| Formula | System | Functional | Remark | Surface stress along the 5.01 Å cell edge (tensile positive) [N/m] | Surface stress σs perpendicular to the 5.01 Å cell vector (negative if compressive) [N/m] | Magnitude of the shear component of the surface stress along the 5.01 Å axis [N/m] |
|---|---|---|---|---|---|---|
| polar o-phase (Pca21) HfO2 (100) film with 7 layers of metal ions and vacuum on both sides | polar axis c, bare | r2SCAN+rVV10 | not checked against measurements | 1.36 | 1.14 | 0.02 |